Calculated properties

the sublimation Al2(NHtBu)2(NMe2)4(s) → Al2(NHtBu)2(NMe2)4(g) (molecular crystal, SG P21/c, 2 f.u./primitive cell) was studied in r2SCAN+rVV10//rev-vdW-DF2 (remark: the same calculation in rev-vdW-DF2 missed its lab check on differences between like compounds), where its latent heat of sublimation at 298 K equals 138.5 kJ/mol.
the gas-phase reaction MoCp2 + Si(OH)(OSiH3)3 → MoH(OSi(OSiH3)3)Cp2 (second reactant: a molecular model of a lone silanol; surface modeled: silica) was studied in transition-state theory with Eckart tunneling on r2SCAN-D4//ωB97X-D3(BJ) (remark: not checked against measurements; needs a change of spin, so may be far slower; another path, which needs no crossing of spins, may set the rate), where its log10 of the high-pressure-limit rate constant (cm³ molecule⁻¹ s⁻¹) for the singlet pathway at 100 °C equals -18.7, its log10 of the high-pressure-limit rate constant (cm³ molecule⁻¹ s⁻¹) for the singlet pathway at 200 °C equals -18.4, its log10 of the high-pressure-limit rate constant (cm³ molecule⁻¹ s⁻¹) for the singlet pathway at 300 °C equals -18.2 and its log10 of the high-pressure-limit rate constant (cm³ molecule⁻¹ s⁻¹) for the singlet pathway at 400 °C equals -18.1.
Within RPBE//rev-vdW-DF2, the surface reaction Ti(CH3)Cl3* + Al* → Ti(CH3)Cl2* + AlCl* on the Al-terminated Al3Ti(110) surface (remark: this method puts whole depositions too far uphill) is found to have a surface reaction energy ΔE, each adsorbate in its own cell of -0.10 eV.
The band of the bend of OH bonded to Sn (one mode per cell) at the reacting site after the step O-SnMe3* + H2O → O-SnMe2(OH)* + CH4 (earlier: SnMe4 binds at O-H and loses Me as CH4) on OH-terminated amorphous InGaZnO4 (6.9 OH nm⁻²) (cell area 1.2 nm²) was studied in rev-vdW-DF2 (remark: such values missed their lab check in r2SCAN+rVV10; one small patch, and a learned potential made the glass; the product may have lower forms), where its band position (harmonic approximation) equals 1114 cm-1.
Within BEEF-vdW on rev-vdW-DF2 geometries, an ordered monolayer of the amine C4H11N (R-NH2 → RNH2*, R = butyl) on bare β-Mo2N(001) (coverage 5.54 molecules nm⁻², 1 per surface cell) (remark: not checked against measurements; r2SCAN+rVV10's magnetism here may be an artefact) is found to have a work function of the bare surface of 4.06 eV.
NaCl-type CaO with 1 Mg substituted for Ca per 16 formula units (stress-free, space group Im-3m, pseudocubic axes a ≤ b ≤ c, single domain at 0 K and fixed strain) was studied in r2SCAN+rVV10 with PBEsol's Born charges and ε∞ (remark: not checked against measurements), where its relative permittivity ε_r in the c direction from the D–E chord between ±1 MV/cm equals 15.9, its induced polarization along c at 1 MV/cm equals 1.32 μC/cm2 and its dielectric energy density at an applied field of 1 MV/cm in the c direction equals 0.66 J/cm³.
the aqueous equilibrium [Ce(C3H2O4)(H2O)8]⁺ + C3H2O4²⁻ ⇌ [Ce(C3H2O4)2(H2O)4]⁻ + 4 H2O (ligand, in any protonation state: malonate) was studied in r2SCAN-D4/SMD//B3LYP-D4 with no outer waters (remark: the same calculation in ωB97M-V/SMD missed its lab check; the method's mean absolute error on like measurements is 10.1 log units; Ce's f orbital was held fixed, which can move it by several kJ/mol), where its binding constant expressed as log10 K at 25 °C equals 12.0.
an unsupported w-ZnO(0001) film (P6_3mc, 7 cation layers) (2×2 periodicity with 2 × (OH⁻ on the positive-polarization face + H⁺ on the negative-polarization face), Mg_Zn doping of 1 per 36 Å² cell in the outermost cation layer at the positive-polarization face) was studied in r2SCAN+rVV10 (remark: not checked against measurements), where its solution energy (taking up rock-salt MgO and giving off wurtzite ZnO) equals -0.037 eV per Mg.
Within PBEsol, a perfect crystal of L12 Al3Sc (0 K tension perpendicular to (111), fixed in-plane lattice, zero shear, smallest oriented cell, no slip possible) (remark: not checked against measurements) is found to have a peak normal stress σ_max in an ab initio tensile test of 16.3 GPa.
the CH3CO* → CH3C* + O* step on the (001) face of Al/Cu-terminated η2-CuAl, indexed with b < c < a was studied in r2SCAN+rVV10//rev-vdW-DF2 (remark: the same calculation in rev-vdW-DF2 missed its lab check), where its barrier height from the adsorbed reactant to the transition state equals 0.87 eV.
Within HSE06-D3(BJ)//r2SCAN+rVV10, the reaction O-H* + Ta(OEt)5 → O-Ta(OEt)4* + EtOH (first ligand exchange) on hydroxylated α-Al2O3(0001), with 15.3 bridging OH per nm² (1.37 nm² cell) (remark: crowded by its periodic images) is found to have a computed gap between the highest occupied and lowest unoccupied levels of the thin slab at the transition state (surface states included) of 5.58 eV.
Within HISS, indium substituting for aluminum near the interface of amorphous Al2O3 on amorphous InGaZnO4 (2.0 Å into the amorphous Al2O3 from interface 2, at a site bonded to 4 O, Fermi level at the VBM of amorphous InGaZnO4, against tetragonal In and fcc Al) (remark: one site in one model; a hybrid's energy for a metal is a doubtful reference; not checked against measurements) is found to have an E_form(q = 0) of 5.19 eV.